{"compound": "Pd3AgCu2", "space_group": "P4/mmm", "system": "neutral Ag on the Cu site, 24-atom cell", "method": "DFT-HSE06", "N(E) within ~0.4 eV of E_F [states/eV per atom]": 0.358}
{"compound": "Li5Tl2", "space_group": "R-3m", "system": "neutral missing Li atom (site 2 of 3), 28-atom cell", "method": "DFT-PBEsol", "N(E) within ~0.4 eV of E_F [states/eV per atom]": 0.371}
{"compound": "Mo2NiAl5", "space_group": "P4/mmm", "system": "neutral Ni on the Al site (next to 8 Al and 4 Mo), 32-atom cell", "method": "vdW-DF3-opt2", "N(E) within ~0.4 eV of E_F [states/eV per atom]": 0.746}
{"compound": "silver arsenate", "space_group": "P-43n", "system": "substitutional Zn on the As site, 1 in 4", "method": "AM05", "N(E) within ~0.4 eV of E_F [states/eV per atom]": 0.495}